DFT results

Crystal & System & Functional & Remark & Result \\
\hline
CH$_3$C(O)$_2$CHC(CH$_3$)O* → acac* + O* on the Ru(0001) surface & acac: acetylacetonate & rev-vdW-DF2 & this method missed its lab check & activation barrier from the adsorbed reactant 0.20 eV \\
SiH$_2$I$_2$* -> SiH$_2$I* + I* on IrSi(011) with Si termination, in the b < a < c setting & - & rev-vdW-DF2 & this method missed its lab check; it probably has a faster way to split; the saddle is mainly another motion than the bond's breaking; further bonds break past the saddle & activation barrier from the adsorbed reactant 0.22 eV; energy of the transition state relative to the gas-phase reactant -0.53 eV \\
cleavage of the bond between Ti and the CH$_3$CH(CH$_2$)CH$_3$ ligand in Ti(CH$_3$CH(CH$_2$)CH$_3$)F$_3$* giving TiF$_3$* and CH$_3$CH(CH$_2$)CH$_3$* on Al-terminated γ-TiAl(110) & - & RPBE//rev-vdW-DF2 & - & activation barrier from the adsorbed reactant 1.01 eV \\
Ta(CH$_3$OH)(CH$_3$O)$_2$(NH)* → Ta(CH$_3$O)$_2$(NH)* + CH$_3$OH* on the N-terminated ε-TaN(10$\bar{1}$1) surface & - & RPBE//rev-vdW-DF2 & - & activation barrier from the adsorbed reactant 0.38 eV \\
reaction CO* → C* + O* on Si-terminated C49-TiSi2(021) (axes a < c < b) & - & rev-vdW-DF2 & this method missed its lab check & activation barrier from the adsorbed reactant 0.83 eV; energy of the transition state relative to the gas-phase reactant -0.29 eV \\
cleavage of fluorine from surface-bound SiFI3, with SiI3 and F both staying adsorbed, on NbSi2(10-12) terminated by silicon & - & optB88-vdW//rev-vdW-DF2 & the same calculation in rev-vdW-DF2 missed its lab check; the path may rise further; only an estimate, as no saddle converged & activation barrier from the adsorbed reactant 0.31 eV; energy of the transition state relative to the gas-phase reactant -0.51 eV \\
the reaction cyclo[CH2CHCHCHCHCH]* → C6H6* + H* on Si-terminated Mo3Si(110) & - & optB88-vdW//rev-vdW-DF2 & the same calculation in rev-vdW-DF2 missed its lab check & activation barrier from the adsorbed reactant 0.99 eV \\
dissociation of adsorbed SiI$_2$ into adsorbed SiI and an adsorbed I atom on Si-terminated MnP-type RhSi(011) (axes b < a < c) & - & r2SCAN+rVV10//rev-vdW-DF2 & the same calculation in rev-vdW-DF2 missed its lab check & activation barrier from the adsorbed reactant 0.33 eV; energy of the transition state relative to the gas-phase reactant -3.06 eV \\
the reaction CO* → C* + O* on Ni(111) & - & r2SCAN+rVV10//rev-vdW-DF2 & the same calculation in rev-vdW-DF2 missed its lab check & activation barrier from the adsorbed reactant 2.79 eV; energy of the transition state relative to the gas-phase reactant 0.76 eV \\
SiF(CH$_3$)$_3$(ads) → SiF(CH$_3$)$_2$(ads) + CH$_3$(ads) on Ir(111) & - & RPBE//rev-vdW-DF2 & the reactant is unbound in this method, so this means little & activation barrier from the adsorbed reactant 1.45 eV \\
decomposition of chemisorbed or physisorbed Al(CH$_3$)Cl$_2$ to surface-bound Al(CH$_3$)Cl and Cl on Al/Sc-terminated Al$_3$Sc(111) & - & rev-vdW-DF2 & this method missed its lab check & activation barrier from the adsorbed reactant 0.04 eV; energy of the transition state relative to the gas-phase reactant -1.65 eV \\
decomposition of chemisorbed or physisorbed CH$_3$CCHCCH to surface-bound CH$_2$CCHCCH and H on Al/Co-terminated CoAl(110) & - & rev-vdW-DF2 & this method missed its lab check & activation barrier from the adsorbed reactant 0.72 eV \\